PbLa$_3$As$_3$S [P-6m2] was studied in GGA-PBEsol (remark: doubtful: the cell is unstable against strain in DFT), where its elastic constant C$_{11}$ equals 37.60 GPa, its elastic constant C$_{12}$ equals 94.94 GPa, its elastic constant C$_{13}$ equals 22.98 GPa, its elastic constant C$_{33}$ equals 100.7 GPa and its elastic constant C$_{44}$ equals 7.68 GPa. Within MACE-MPA-0 (machine-learned potential), ZrSi3C4 [P3m1] is found to have an elastic constant C$_{11}$ of 300.9 GPa, an elastic constant C$_{12}$ of 116.5 GPa, an elastic constant C$_{13}$ of 112.9 GPa, an elastic constant C$_{33}$ of 393.9 GPa and an elastic constant C$_{44}$ of -12.02 GPa. Within PET-MAD-S 1.6 (machine-learned potential), AgBr [F-43m] is found to have an elastic constant C$_{11}$ of 29.81 GPa, an elastic constant C$_{12}$ of 31.57 GPa and an elastic constant C$_{44}$ of -0.05 GPa. TiGe [F-43m] was studied in GGA-PBE (remark: doubtful: the cell is unstable against strain in DFT), where its elastic constant C$_{11}$ equals 51.95 GPa, its elastic constant C$_{12}$ equals 64.96 GPa and its elastic constant C$_{44}$ equals -11.58 GPa. Within PET-MAD-S 1.6 (machine-learned potential), PbSnAsBi [R3m] is found to have an elastic constant C$_{11}$ of 35.65 GPa, an elastic constant C$_{12}$ of 48.72 GPa, an elastic constant C$_{13}$ of 21.20 GPa, an elastic constant C$_{33}$ of 28.99 GPa and an elastic constant C$_{44}$ of 7.22 GPa. Within PET-OMat-S (machine-learned potential), CdAu$_2$Sn [F-43m] is found to have an elastic constant C$_{11}$ of 61.78 GPa, an elastic constant C$_{12}$ of 83.06 GPa and an elastic constant C$_{44}$ of 1.72 GPa. TiNbSi$_2$ [Fm-3m] was studied in MACE-MPA-0 (machine-learned potential), where its elastic constant C$_{11}$ equals 79.79 GPa, its elastic constant C$_{12}$ equals 196.6 GPa and its elastic constant C$_{44}$ equals -44.38 GPa. AgCrS$_2$ [P-3m1] (in the NaCrS$_2$ lattice) was studied in CHGNet 0.3.0 (machine-learned potential), where its elastic constant C$_{11}$ equals 77.14 GPa, its elastic constant C$_{12}$ equals 46.04 GPa, its elastic constant C$_{13}$ equals 39.67 GPa, its elastic constant C$_{33}$ equals 55.49 GPa and its elastic constant C$_{44}$ equals -25.06 GPa. FeCoNi$_2$ [F-43m] was studied in EAM (force field), where its elastic constant C$_{11}$ equals 133.4 GPa, its elastic constant C$_{12}$ equals 139.4 GPa and its elastic constant C$_{44}$ equals 109.1 GPa. Within GGA-PBE, Mo [Fm-3m] (remark: doubtful: the cell is unstable against strain in DFT) is found to have an elastic constant C$_{11}$ of 114.0 GPa, an elastic constant C$_{12}$ of 308.8 GPa and an elastic constant C$_{44}$ of -13.97 GPa. Within GGA-PBE, MgTiO$_3$ [P4mm] (remark: doubtful: the cell is unstable against strain in DFT) is found to have an elastic constant C$_{11}$ of 151.8 GPa, an elastic constant C$_{12}$ of 29.82 GPa, an elastic constant C$_{13}$ of 30.37 GPa, an elastic constant C$_{33}$ of 62.39 GPa and an elastic constant C$_{44}$ of -110.7 GPa. AlCoNi [P3m1] was studied in MACE-MPA-0 (machine-learned potential), where its elastic constant C$_{11}$ equals 297.7 GPa, its elastic constant C$_{12}$ equals 144.5 GPa, its elastic constant C$_{13}$ equals 76.89 GPa, its elastic constant C$_{33}$ equals 300.9 GPa and its elastic constant C$_{44}$ equals 49.54 GPa.